Computed values

The (11-22) face of CrCa3S5 (space group No. 193) was studied in DFT-r2SCAN, where its surface energy σ equals 0.65 J m-2.